formula, space group, theory, "near-Fermi-level density of states (DOS, window half-width ≈ 0.2 eV) [states/eV per atom]"
Ti₂PdN, P6₃/mmc, DFT-r2SCAN, 0.747